* clean (100)-oriented TiN surface, reaction C5H9O2* → C5H9O* + O* at a full inhibitor layer of pivalic acid (bound by tBuCOOH → C5H9O2* + ½ H2; 3.9 per nm²), 1.78 nm² periodic slab model: RPBE//r2SCAN+rVV10 (remark: r2SCAN+rVV10 missed its lab check on layers' densities and losses) activation energy (E$_{act}$) 2.22 eV